Simulation summary

Formula	Symmetry	Case	Theory	Result
CdZnCl4	-	sheet	hybrid DFT (HSE06)	valence band maximum below the vacuum level 8.85 eV
intermetallic TiW$_3$Co$_8$	#115	-	DFT (r2SCAN)	net spin moment 1.23 Bohr magnetons per atom